LDA gives Sn$_{2}$PbZnO$_{6}$ (R3, no. 146) a hole effective mass (harmonic mean over directions) of 1.667 m0.
PBEsol gives AlGa$_{2}$N$_{3}$ (Cm, no. 8) a hole effective mass (harmonic mean over directions) of 0.519 m0.